{"compound": "Si2N2O", "space_group": "Cmc21", "system": "vacancy of O next to a vacancy of Si, charge -1, spin 1/2, about C1 symmetry, nucleus: N with 2 Si at 1.63 Å, 3.05 Å from the atom with the most spin", "method": "DD-PBE0 on HSE06 geometries", "remark": "the sign means little, as η is near 1", "¹⁴N nuclear quadrupole coupling constant [MHz]": 0.92}
{"compound": "quartz (silica)", "space_group": "P3₂21, no. 154", "system": "Si-site Pd, net spin 1 μB at charge -1 and 0 μB at charge -2, in a metastable form at charge -1", "method": "DD-r²SCAN", "remark": "a lower state was found; such values missed their lab check", "photoluminescence linewidth at 0 K for recombination of a conduction-band electron with the defect in charge state -1 [eV]": 0.57, "luminescence band width at 0 K for capture of a hole by the defect with charge -2 [eV]": 0.59}
{"compound": "amorphous InGaZnO₄ (a-InGaZnO₄)", "system": "Zn atom (bonded to 4 O; 3.48 Å from the defect) at an O vacancy holding two H (charge 0; as two H on metals; the missing O was bonded to 2 In, 1 Ga and 1 Zn; nearest metals In at 2.1 Å, Zn at 2.2 Å, Ga at 2.3 Å, In at 2.6 Å and Zn at 3.0 Å)", "method": "DFT-r2SCAN", "remark": "not checked against measurements; a learned potential made the glass; with the core hole its sign may differ", "initial-state contribution to the Zn 1s binding energy shift from the average over Zn atoms in the defect-free film [eV]": 0.36, "initial-state Zn 1s core-level binding energy shift relative to the same atom in the defect-free structure [eV]": -0.01}
{"compound": "TiSi2", "space_group": "Fddd", "system": "interstitial Br, Br takes a site of Si and pushes that atom out, under 1 bar of Br2, if no compound forms", "method": "DFT-r2SCAN", "remark": "not checked against measurements", "log₁₀ solubility of Br (Br/host atomic ratio) at 100 °C": -58.6, "log₁₀ solubility of Br (Br/host atomic ratio) at 400 °C": -34.6, "log₁₀ solubility of Br (Br/host atomic ratio) at 800 °C": -23.5}
{"compound": "the intermediate in the aqueous oxidation of the Ga-As bond of GaCl2(H2O)-AsH2 (a cluster model of GaAs) by H2O2", "system": "3 further explicit waters, etchant at 1 mol/L, multistep oxidation; at this point: with the bond whole and no new group other than water on the metal after the oxidant has split", "method": "ωB97M-V/SMD//B3LYP-D4", "WBI(Ga–As_leaving)": 0.68, "charge of the central Ga in Knizia's intrinsic atomic orbital scheme [e]": 0.84, "IAO-derived partial atomic charge on the As being displaced [e]": 0.86}
{"compound": "CaRhSn₂", "space_group": "Cmcm, no. 63", "system": "r2SCAN structure, axes a < c < b", "method": "r²SCAN + SOC + Boltzmann transport with a constant mean free path", "remark": "not checked against measurements", "Δρ⊥/ρ0 (orbital, averaged over three axes, Bλ = 100 T·nm) [%]": 2.1, "Δρ⊥/ρ0 (orbital, averaged over three axes, Bλ = 1000 T·nm) [%]": 43, "longitudinal orbital magnetoresistance Δρ/ρ at Bℓ = 100 T nm, averaged over three axes [%]": 0.55, "longitudinal orbital magnetoresistance Δρ/ρ at Bℓ = 1000 T nm, averaged over three axes [%]": 10}
{"compound": "porous OSG low-k dielectric (SiCOH) with Si:CH3 = 3:2 (represented by Si₂₇C₁₈O₄₅H₅₄)", "system": "one H2O molecule, at one cell's bottleneck, centred 2.4 Å from the nearest atom of the undisturbed glass, closest contact H to H 2.32 Å", "method": "PBE0-D3(BJ) on r²SCAN+rVV10 geometries", "remark": "the same calculation in r2SCAN+rVV10 missed its lab check on average over such films; the glass is a bond-switching model; one of the path's saddles is unconfirmed, so the barrier may be too low; a lower path may be missing", "energy barrier for permeation from the gas phase to the highest saddle point on the most favourable path through the glass [eV]": -0.19, "energy barrier for diffusion along the easiest path through the glass (highest point minus lowest-energy site) [eV]": 0.27}
{"compound": "AlN(0001) with a full mixed monolayer on the first-layer Al atoms (75% OH, 25% H₂O)", "system": "band of the rock of OH2 bonded to Al (3 modes per cell), 1.0 nm² cell", "method": "DFT-PBEsol", "remark": "the slab has an unscreened polarization field", "intensity-weighted band center in the harmonic approximation [cm⁻¹]": 1183}
{"compound": "CuAl2", "space_group": "I4/mcm", "system": "Ar trapped at a vacancy of Al, Ar next to 11 Al and 4 Cu", "method": "DFT-r2SCAN", "remark": "not checked against measurements; the small cell strains the interstitial, raising its energy", "ZPE-uncorrected E_bind(Ar_i–vacancy) with attraction taken as positive [eV]": 2.54, "vacancy trapping energy of interstitial argon with zero-point correction (positive when trapping is favorable) [eV]": 2.54}
{"compound": "Ge-O bond breaking by H₃PO₄(aq) in SiGe modeled as a GeH₂(SiH₃)-OH cluster", "system": "3 further explicit waters, etchant at 1 mol/L, associative path", "method": "LC-ωPBE-D3(BJ)/SMD//B3LYP-D4", "remark": "this method missed its lab check; no saddle was found, so a constrained structure stands in for it", "Gibbs energy at 25 °C of the second transition state, where the germanium–oxygen bond breaks, referenced to infinitely separated reactants [kJ mol⁻¹]": 14.4}
{"compound": "*CH₃NH → *CH₃N + *H on the Co/Si-terminated CoSi₂(110) facet", "method": "rev-vdW-DF2", "remark": "not checked against measurements", "reaction energy relative to isolated adsorbed species, without coadsorbate interactions [eV]": 0.10}
{"compound": "gas-phase ion-pair formation e⁻ + PhEt → CH2Ph⁺ + CH3⁻ + e⁻", "system": "parent molecule: ethylbenzene", "method": "r²SCAN-D4//ωB97X-D3(BJ)", "remark": "not checked against measurements", "reaction threshold energy from thermochemistry at 0 K [eV]": 10.37}
{"compound": "BPSG (Si₂₈B₆P₄O₇₅ model, Si:B:P = 14:3:2)", "system": "reaction Si-O + H2O → Si-OH + H-O of one molecule with one Si-O bond, lowest found in a search over such bonds", "method": "r²SCAN+rVV10", "remark": "this method missed its lab check on reaction energies; the glass is a bond-switching model", "energy change on reaction, starting from the free gas and the gas-free glass (negative when favoured) [eV]": -0.70}
{"compound": "ceria", "space_group": "Fm-3m, no. 225", "system": "fluorite-type structure, in tension along [110], other stresses relaxed", "method": "DFT-r2SCAN", "remark": "past the first instability in r2SCAN", "smallest cerium–oxygen separation at maximum stress between atoms that were neighbours at zero strain [Å]": 2.21, "maximum Ce–O bond length at peak stress (bonds as defined in the unstrained crystal) [Å]": 2.80, "d_min(O–O) at peak stress (neighbor pairs of the unstrained lattice) [Å]": 2.67, "length of the longest original O–O bond at the stress maximum [Å]": 3.02}
{"compound": "gaseous BCl(OtBu)", "system": "name: (tert-butoxo)chloroboron", "method": "PBE0-D3(BJ)//ωB97X-D3(BJ)", "remark": "not checked against measurements", "vertical ionization energy [eV]": 7.95, "ionization energy (adiabatic) [eV]": 6.17, "vertical EA [eV]": 0.17, "adiabatic electron affinity (AEA) with the anion as a loose complex of fragments [eV]": 0.98, "VDE of the anionic complex of weakly interacting fragments [eV]": 4.20}
{"compound": "initially bare TiN(100), after adsorbing 1.4 H per nm²", "system": "reaction 1/2 H2(g) → H(surface), 0.71 nm² cell", "method": "rev-vdW-DF2//r²SCAN+rVV10", "remark": "not checked against measurements", "mean energy of reaction for building up this coverage from zero [eV]": 0.26}